Simulation summary

- chalcopyrite Ga₂SbAs: r2SCAN+rVV10 volume 25.3 Å³ per atom
- Sn₄SbTe₃ in No. 166: r2SCAN+rVV10 density 6.65 g/cm³, energy above competing phases 19 meV/atom, cohesive energy 3.22 eV/atom, states at Fermi level 0.40 per eV per atom
- Mn4O7 in P-1: r2SCAN formation energy -2.03 eV per atom
- RbSm2CuSe4 in Cmcm: HSE06 birefringence at 248 nm on HSE06's bands 0.401, refractive index at 248 nm on HSE06's bands 2.34
- PtTe₅ in No. 164: r2SCAN net magnetic moment 0.00 μB per atom
- YCu2 in I4/mmm: r2SCAN density 6.87 g/cm³, energy above competing phases 106 meV/atom, cohesive energy 4.11 eV/atom, states at Fermi level 0.41 per eV per atom
- KTa₂Se₄ in No. 6, (112) slab: r2SCAN+rVV10 surface energy 0.27 J/m²
- Sc₂GeTe₄ in No. 12, temperature: 300, carriers: electrons, doping: 19: r2SCAN ratio of the best axis's peak power factor with electrons at 300 K by AMSET to the worst axis's at that doping 1.2, peak figure of merit with electrons at 300 K for an assumed lattice 0.32, electrons' deformation potential 2.0 eV, electronic permittivity, as AMSET was given it 15.2
- Hf₅Ge₂Sb₂ in No. 64: r2SCAN formation energy -0.69 eV per atom
- CaCd₇O₈ in No. 187: Boltzmann equation in the hybrid HSE06 ratio of the best direction's lattice thermal conductivity to the worst's at 300 K by the Boltzmann equation in HSE06 1.97, lattice thermal conductivity in its worst direction at 300 K by the Boltzmann equation in HSE06 8.75 W/(m K), mean width of the phonons, as a share of their frequency, at 300 K by the Boltzmann equation in HSE06 3.40 %, mean lattice thermal conductivity in HSE06 at 300 K 11.6 W/(m K)
- TiV₂O₆ in No. 8: Boltzmann equation in the hybrid HSE06 (remark: without scattering by spins) ratio of the best direction's lattice thermal conductivity to the worst's at 300 K by the Boltzmann equation in HSE06 1.72, lattice thermal conductivity in its worst direction at 300 K by the Boltzmann equation in HSE06 5.75 W/(m K), mean lattice thermal conductivity in HSE06 at 300 K 8.24 W/(m K)
- wurtzite MgS in P63mc: PBEsol, for one domain at 0 K size of the longitudinal piezoelectric coefficient d along c 17.9 pC/N